{"formula": "clean Ru(0001) surface", "case": "reaction [C4H9S]* + Ru(EtCp)(dmpd) → dmpd* + [C4H9S]Ru(EtCp) (Ru(EtCp)(dmpd) = (2,4-dimethylpentadienyl)(ethylcyclopentadienyl)ruthenium) at a full inhibitor layer of butanethiol (bound by BuSH → C4H9S* + ½ H2; 5.7 per nm²), 1.57 nm² of surface per supercell", "xc": "optB88-vdW//r²SCAN+rVV10", "remark": "not checked against measurements; from a constrained structure, not a true saddle", "ΔETS (vs. separated reactants) [eV]": 6.65, "activation barrier from the adsorbed state [eV]": 7.35}
{"formula": "α-cristobalite SiO2(101) with 4.9 single silanols per nm²", "case": "C atom (in C9H22N3, which has no bond to the surface; bonded to H, N and 2 C; one of 2 alike) of reacted N,N'-diisopropyl-N'',N''-dimethylguanidine (turned into C9H22N3 (with H from the slab, with no bond to the surface)), coverage 0.61 per nm²", "xc": "HSE06 ΔSCF on r²SCAN+rVV10 geometries", "remark": "not checked against measurements; other products may be lower", "core-level C 1s binding-energy shift (relative to C bonded to H, N and 2 C in gaseous Hguan, 1.45, 1.52 and 1.53 Å from its heavy neighbours) [eV]": 1.33}
{"formula": "formation of [Si(C2H4NO2)2(OH)2] and H2O from [Si(C2H4NO2)(OH)3] and C2H5NO2 in aqueous solution", "case": "ligand, in any protonation state: glycinate", "xc": "ωB97M-V/SMD//B3LYP-D4 with 12 explicit outer waters plus a DLPNO-CCSD(T) correction found without them", "remark": "not checked against measurements, and ωB97M-V/SMD's mean absolute error on binding constants is 1.8 log units", "base-10 logarithm of the equilibrium constant at 25 °C": 0.9}
{"formula": "low-density a-InGaZnO4 model with ρ = 5.53 g·cm⁻³", "case": "Zn atom (bonded to 4 O; 2.16 Å from the defect) at an O vacancy (charge 0; the missing O was bonded to 1 In, 1 Ga and 1 Zn; nearest metals Zn at 2.2 Å, In at 2.2 Å, Ga at 2.6 Å, Zn at 3.2 Å and Zn at 3.3 Å)", "xc": "r²SCAN", "remark": "such values missed their lab check; a learned potential made the glass; it may ionize in a larger cell", "⁶⁷Zn NQCC (C_Q) [MHz]": -32.8, "quadrupolar asymmetry": 0.64}
{"formula": "MoO2(NH2)Cl_ads + H_ads → MoO2(NH2)_ads + HCl_ads on Mo2N(001) (β phase, Mo/N-terminated)", "xc": "harmonic transition-state theory on optB88-vdW//rev-vdW-DF2", "remark": "the same calculation in rev-vdW-DF2 missed its lab check on barriers; probably too high; only an estimate, as no saddle converged", "log10 of the forward rate constant in s⁻¹ at 200 °C, per site at unit coverages": -11.1, "log10 of the forward rate constant in s⁻¹ at 300 °C, per site at unit coverages": -6.4, "log10 of the forward rate constant in s⁻¹ at 400 °C, per site at unit coverages": -3.1, "log10 of the reverse reaction rate per site in s⁻¹ at unit coverages and 300 °C": 13.1}
{"formula": "MgO", "sg": "Fm-3m", "case": "S on O's site, in its lowest form at each charge", "xc": "r²SCAN", "remark": "not checked against measurements", "relaxation volume (charge state +2, electron reservoir at the VBM) [Å³]": 21.4, "Ω_rel for q = +2 with EF at the conduction-band minimum [Å³]": 41.0, "min. slope of formation energy vs. (001) biaxial tensile strain across orientational variants of the defect, q = +2, EF = VBM [meV/%]": -326, "largest (most positive) strain derivative of the formation energy among defect orientations, (001) biaxial tension, charge state +2, Fermi level at the valence band maximum [meV/%]": -301, "dE_f/dε for uniaxial stress ∥ [110] (ε > 0 in tension, q = +2, EF = E_VBM, min. over orientations) [meV/%]": -266, "strain coefficient of the formation energy (tension positive) for uniaxial loading along [110] with free lateral relaxation, most positive over orientations, charge +2, Fermi level at EV [meV/%]": -44}
{"formula": "wurtzite GaN", "sg": "P63mc, no. 186", "case": "interstitial fluorine, charge 0, spin 1/2, about Cs symmetry, nucleus: Ga with 4 N at 1.96 to 1.97 Å, 2.63 Å from the atom with the most spin", "xc": "PBEsol on HSE06 geometries", "remark": "this charge is never the stable one; the isotropic part lacks core polarization", "gallium-69 contact hyperfine constant [MHz]": -20.3, "anisotropic part (A∥ − a_iso)/2 of the ⁶⁹Ga hyperfine interaction [MHz]": 1.18}
{"formula": "clean TiN(100)", "case": "tricarbonyl(trimethylenemethane)ruthenium adsorbed on a full inhibitor layer of trimethoxy(propyl)silane (bound by Si(nPr)(OMe)3 → SiC5H13O2* + CH3O*; 1.7 per nm²), less one molecule per cell,, 1.78 nm² of surface per supercell", "xc": "transition-state theory on r²SCAN+rVV10", "remark": "not checked against measurements; with estimated vibrations", "molecular desorption activation energy from the local Arrhenius slope at 250 °C [eV]": 1.70, "log10 of the desorption prefactor of the molecularly adsorbed species in s⁻¹ at 250 °C": 19.3, "log10[k_des,mol (s⁻¹)] at 150 °C": -0.9, "log10[k_des,mol (s⁻¹)] at 250 °C": 3.0, "log10[k_des,mol (s⁻¹)] at 350 °C": 5.6}
{"formula": "β-Si3N4(0001) surface with 6.0 NH2/nm² and 6.0 NH/nm²", "case": "reaction N-H* + Si(nPr)Cl3 → N-Si(nPr)Cl2* + HCl (first ligand exchange), slab model with a 1.50 nm² lateral cell", "xc": "ωB97M-V//r²SCAN+rVV10", "remark": "not checked against measurements; other bonds change too", "reaction energy ΔE, separated reactants → separated products [eV]": -0.24, "reaction energy from separated reactants to adsorbed products, before desorption [eV]": -1.17, "product desorption energy [eV]": 0.92}
{"formula": "corundum (Al2O3)", "case": "sulfur incorporated on the oxygen sublattice, total magnetic moment 1 μB for q = +5 and 0 μB for q = +4", "xc": "HSE06", "remark": "it has rearranged away from the named sites; an unsure charge correction; such barriers missed their lab check, and real ones can be far lower", "ΔEb for hole capture, q = +4 (classical, from potential energy curves along the configuration coordinate) [eV]": 0.04, "Marcus hole-capture barrier, q = +4 [eV]": 0.04}
{"formula": "RuAl", "sg": "Pm-3m", "case": "Ga on Ru's site at the antiphase boundary on (112), with a shift of 1/2[11-1], after sliding sideways from the ideal structure", "xc": "RPBE on r²SCAN geometries", "remark": "not checked against measurements", "ΔE_seg (site adjacent to the fault plane, nearest position, negative = segregation favored) [eV]": -0.544}
{"formula": "Si–H bond oxidation in Si(OH)3-H by aqueous HO2⁻", "case": "multistep oxidation in 1 M etchant with 3 extra explicit solvent waters", "xc": "ωB97M-V/C-PCM//B3LYP-D4", "remark": "this method missed its lab check; probably too high, as this functional overestimates saddles with a long O-O bond", "second transition-state free energy at 25 °C for oxygen–hydrogen bond formation with hydrogen transfer and cleavage of the Si–H and O–O bonds, referenced to infinitely separated reactants [kJ mol⁻¹]": 46.4}
{"formula": "benzene adsorbed on Si0.5Ge0.5(100)-(2×1), with one H on each dimer atom", "case": "intact molecule, surface coverage 0.82 nm^-2", "xc": "HSE06-D3//r²SCAN+rVV10", "remark": "not checked against measurements; one random arrangement of the alloy", "adsorption energy E_ads (negative = exothermic) [eV]": -0.39}
{"formula": "AlN", "sg": "P63mc, no. 186", "case": "ordered C-for-N substitution (1 per 8 N sites), wurtzite structure, neutral Al8N7C cell of symmetry Cm, in shear on (10-10) along [-12-10], other stresses relaxed", "xc": "GGA-PBEsol", "remark": "the magnetic moment jumps along the path; the cell distorts with no load, and only one orientation of that was followed", "Cauchy shear stress at 21% shear strain [GPa]": 13.6, "Cauchy shear stress at 22.8% shear strain [GPa]": 13.6, "Cauchy shear stress at 24.5% shear strain [GPa]": 13.0}
{"formula": "clean Si(001)-(2×1) under +3.0% biaxial strain", "case": "reaction P (adatom) + Si (top layer) → P (top layer) + Si (adatom) (an adatom's exchange into the top layer), slab model with a 2.51 nm² lateral cell", "xc": "transition-state theory on rev-vdW-DF2//r²SCAN+rVV10", "remark": "not checked against measurements; a bare dimer is flat rather than buckled in some state; a structure isn't fully relaxed; its electronic state is in doubt; on this stretched face a flat dimer may be lower", "log10 k (k in s⁻¹) at 400 °C": 6.0, "log10 k (k in s⁻¹) at 600 °C": 7.7, "log10 k (k in s⁻¹) at 800 °C": 8.7, "log10 k (k in s⁻¹) at 1000 °C": 9.4}
{"formula": "Ag(allyl)(g) + e⁻ → Ag(g) + allyl⁻(g)", "xc": "CCSD(T)//ωB97X-D3(BJ)", "remark": "not checked against measurements", "thermodynamic threshold energy at 0 K [eV]": 0.85}
{"formula": "wurtzite GaN with Yb on 4.17% of the cation sites", "case": "stress-free, one quasi-random Ga46Yb2N48 cell, uniform polarization reversal through the layered hexagonal structure", "xc": "LDA", "remark": "not checked against measurements", "ferroelectric switching barrier [meV per formula unit]": 448.4, "energy of the switched state relative to the initial state, with the dopant sites unchanged [meV per formula unit]": 0.0, "spontaneous polarisation along c, taken as half the switched charge [μC/cm2]": 134.0}
{"formula": "clean (001) face of TiSi2 in the C54 structure", "case": "C atom (bonded to 2 C and F) of intact adsorbed hexafluorobutadiene, adsorption density 0.64 nm⁻²", "xc": "r²SCAN ΔSCF on r²SCAN+rVV10 geometries", "remark": "its lab check passed, but had no case like this; the thin slab distorts; the surface is metastable, as it has a lower form; at best metastable, as a reacted form is lower", "C 1s XPS peak position on a Fermi-referenced binding-energy scale calibrated with one measured line [eV]": 287.48}
{"formula": "amorphous InGaZnO_x (In/Ga/Zn molar ratio 1/1/4)", "case": "Zn atom (bonded to 4 O; 2.54 Å from the defect) at an O vacancy (charge +2; the missing O was bonded to 1 In and 3 Zn; nearest metals Zn at 1.9 Å, Zn at 2.1 Å, In at 2.2 Å, Zn at 2.5 Å and Zn at 3.6 Å)", "xc": "LAK on r²SCAN geometries", "remark": "such values missed their lab check; a learned potential made the glass", "⁶⁷Zn NQCC (C_Q) [MHz]": 29.2}
{"formula": "α-Ga2O3", "sg": "R-3c, no. 167", "case": "interstitial cobalt, chemical potentials referenced to the elemental phases", "xc": "rev-vdW-DF2 with HSE06 band edges", "remark": "a lower state may be missing; an unsure finite-size correction; not checked against measurements", "formation energy ΔEf with the Fermi level at the center of the bandgap [eV]": 1.12, "lowest-formation-energy charge state at midgap [e]": 3}
{"formula": "single gas-phase pair of neutral Ni and Bi atoms", "case": "most stable electronic state found, plus sign indicates excess positive charge on the Bi side", "xc": "scalar-relativistic r²SCAN", "dipole moment with the atoms 1.4 Å apart [D]": 0.37, "dipole moment with the atoms 1.5 Å apart [D]": -0.05, "dipole moment with the atoms 1.6 Å apart [D]": -0.38, "dipole moment with the atoms 1.8 Å apart [D]": -0.73, "dipole moment with the atoms 2 Å apart [D]": -0.97, "dipole moment with the atoms 2.2 Å apart [D]": -1.56}
{"formula": "D022 Al3Ti(112) with a flat, clean surface", "case": "110 Å² surface supercell", "xc": "r²SCAN", "remark": "not checked against measurements", "k∥-conserving fraction of electron reflection": 1, "fraction of electrons reflected into a different band": 0.21}
{"formula": "electron attachment to an isolated Al(OH)3 molecule with dissociation into neutral Al(OH)2 and the OH⁻ anion", "xc": "r²SCAN-D4//ωB97X-D3(BJ)", "remark": "not checked against measurements", "thermodynamic threshold energy at 0 K [eV]": 3.67}
{"formula": "NiAl", "sg": "Pm-3m", "case": "in tension along [211], other stresses relaxed", "xc": "r²SCAN", "lateral strain ε_lat parallel to [01-1] at 1% axial extension [%]": -0.5, "lateral strain ε_lat parallel to [01-1] at 2.5% axial extension [%]": -1.2, "lateral strain ε_lat parallel to [01-1] at 5% axial extension [%]": -2.4, "lateral strain ε_lat parallel to [01-1] at 7.5% axial extension [%]": -3.8, "lateral strain ε_lat parallel to [01-1] at 10% axial extension [%]": -5.1, "lateral strain ε_lat parallel to [01-1] at 12.5% axial extension [%]": -6.5}